DFT results

formula; symmetry; theory; F_vib(50 K) [meV/atom]; F_vib(100 K) [meV/atom]; F_vib(200 K) [meV/atom]; F_vib(298 K) [meV/atom]; F_vib(600 K) [meV/atom]; F_vib(1000 K) [meV/atom]
NaY3SiS7; P63; r2SCAN; 42; 40; 26; 2; -111; -319
IrInScO6; P-31c; r2SCAN; 68; 67; 59; 43; -40; -205
Mn3NiCu2O8; R-3m; r2SCAN+U; 66; 64; 57; 42; -40; -205
VTaMg2O6; R3; r2SCAN+U; 70; 69; 63; 49; -28; -186
rutile nickelous fluoride; -; r2SCAN+U; 54; 53; 43; 25; -69; -251
BiCu2O6As; Pnma; r2SCAN; 65; 62; 51; 33; -61; -240
sodium yttrium sulfide; R-3m; r2SCAN; 34; 32; 16; -11; -135; -358
Ga4As3N; P-43m; r2SCAN; 40; 37; 21; -4; -124; -341
WMoSe3S; P3m1; r2SCAN+rVV10; 41; 38; 24; 0.0; -114; -325
Mn2LaSiN; Cmcm; r2SCAN; 45; 43; 30; 8; -101; -304
CaB4S7; Pmn21; r2SCAN; 72; 71; 63; 47; -34; -197
ScAgSi2O6; C2/c; r2SCAN; 84; 82; 73; 58; -20; -177
W7Ti; Im-3m; r2SCAN; 33; 30; 13; -14; -140; -367
alpha-VO(TeO3); P21/c; r2SCAN+U; 70; 68; 60; 44; -40; -206
CoCa6N5; P63/mcm; r2SCAN; 54; 52; 42; 23; -75; -261
yttrium platinum antimonide; F-43m; r2SCAN; 23; 18; -6; -41; -193; -455
langasite-type ZrGa5La3O14; -; r2SCAN; 63; 61; 51; 32; -61; -240
Cu3ErBa2O6; P4/mmm; r2SCAN; 49; 46; 31; 8; -103; -307
CsRbWS4; P21/m; r2SCAN+rVV10; 31; 24; -3; -39; -193; -456
FeCo2S4; Fd-3m; r2SCAN; 49; 48; 38; 19; -80; -268
CrAgTeF2; P4/mmm; r2SCAN; 35; 30; 10; -21; -157; -395
ZrFeRhAl; F-43m; r2SCAN; 40; 38; 25; 2; -110; -317
MgPbO3; R3c; r2SCAN; 63; 61; 53; 36; -50; -221
AlAuAg2F6; C2/m; r2SCAN; 47; 43; 26; 1; -118; -333
AlAgGeTe4; I-4; r2SCAN+rVV10; 24; 17; -10; -49; -209; -482
MoW; Fd-3m; r2SCAN; 34; 31; 16; -10; -134; -356
C36 Fe2Sc; P63/mmc; r2SCAN; 38; 36; 23; -1; -114; -325
CuNi2P2O8; P21/c; r2SCAN+U; 88; 87; 80; 67; -6; -155
Zn2GeO4; R-3; r2SCAN; 68; 66; 55; 37; -54; -230
TaCs3S4; Pnma; r2SCAN+rVV10; 25; 17; -12; -51; -216; -494
Sr2BaO3; P-3m1; r2SCAN; 37; 34; 17; -9; -133; -355
K2Pd3S4; Fddd; r2SCAN; 32; 27; 7; -25; -163; -405